First-principles data

Sc substituting for Ti in TiIr2Ga (space group P4/mmm) (1 in 8) was studied in SevenNet-0 (machine-learned potential), where its substitution energy equals -0.48 eV.